Calculated properties

Formula, Space group, Functional, Result
tetragonal FeIr₂Mo, #123, GGA-PBEsol, D(E) averaged from about 0.2 eV below to about 0.2 eV above E_F 0.754 states/eV per atom; average band velocity magnitude at E_F 4.044 10⁵ m/s; modulus of rigidity (Hill average) 212.7 GPa; Young's modulus (Voigt–Reuss–Hill average) 529.5 GPa; C11 553.8 GPa; C12 248.0 GPa
Zr2Ti2BiSb, I4mm, DFT-LDA, D(E) averaged from about 0.2 eV below to about 0.2 eV above E_F 0.622 states/eV per atom
hexagonal CsHfI₃, #194, r²SCAN, D(E) averaged from about 0.2 eV below to about 0.2 eV above E_F 0.538 states/eV per atom
tetragonal AsSc₄Se₃, #139, HSE12s+SOC, D(E) averaged from about 0.2 eV below to about 0.2 eV above E_F 0.378 states/eV per atom